Computed values

beta-Ga2O3 in C2/m, C on O's site, threefold (two tetrahedral Ga neighbors) O site, charge -1, 1 unpaired electron, no free-carrier scattering, averaged over directions / PBEsol (partly with r2SCAN force constants) + T-matrix and Boltzmann transport (remark: the same calculation in r2SCAN missed its lab check on dopants that give free carriers; the defect's scattering is probably a little low; leaves out scattering by the defect's spin or reorientation) / κ_lat(300 K) at a defect concentration of 1×10¹⁷ cm⁻³: 17.0 W/(m K) / 300 K lattice thermal conductivity at a defect density of 1E18 cm-3: 17.0 W/(m K) / lattice thermal conductivity at room temperature for a defect concentration of 1 × 10¹⁹ cm⁻³: 16.9 W/(m K) / κ_ph (T = 300 K, N_def = 1 × 10²⁰ cm⁻³): 16.0 W/(m K) / phonon heat conductivity for 1 × 10²¹ defects per cubic centimeter at room temperature: 12.0 W/(m K)